r²SCAN+rVV10 gives the etch step *Ir + *F → IrF(g) (the Ir is an adatom, and takes F from the terrace) on Ir(111) with 1.0 F/nm² on the terrace (lateral cell area of 1.02 nm²) (remark: another form of the site takes a further ligand with no barrier; the open-shell product is less sure) a zero-point vibrational energy correction to the reaction energy, final state the separated products of -0.02 eV.